Crystal & Symmetry & Functional & Volume [Å³/atom] \\
\hline
Zr7C6 & R-3 & PBEsol & 13.8 \\